We ran r²SCAN+rVV10 on the ligand transfer F* + Ga(NMe2)3 → NMe2* + GaF(NMe2)2, which hands NMe2 to a top Si atom (originally bonded to 3 O and 1 F) on SiO2(101) (α-cristobalite) with 4.9 F nm⁻² (1.63 nm² surface cell) (remark: not checked against measurements) and found that its adsorption energy before reaction (negative if bound) is -0.69 eV, its reaction energy (from the separated reactants to the separated products) is -0.04 eV, its reaction energy (from the separated reactants to the adsorbed products, before desorption) is -0.73 eV and its desorption energy of the gaseous product is 0.69 eV.